Calculated properties

compound & space group & system & functional & result \\
\hline
tetragonal Fe1 Ga4 Sc2 Sn2 & I4/mmm & -0.75% biaxial strain in the (001) plane & DFT-LDA & energy relative to the unstrained cell 1.130 meV/atom; mean in-plane stress, positive in tension -1.450 GPa \\
tetragonal As3 Ga1 In3 P1 & P4/mmm & -2.4% biaxial strain in the (001) plane & MACE-MPA-0 (machine-learned potential) & energy relative to the unstrained cell 12.79 meV/atom; mean in-plane stress, positive in tension -4.155 GPa \\
δ-Al3Ni2 & - & +3% shear strain between [1-100] and [11-20] & EAM (force field) & energy relative to the unstrained cell 1.731 meV/atom; shear stress 1.368 GPa \\
hexagonal Ga1 Hf1 Ni1 & P-62m & +2% uniaxial strain along [0001] & MACE-MPA-0 (machine-learned potential) & energy relative to the unstrained cell 1.167 meV/atom; uniaxial stress, positive in tension 1.163 GPa \\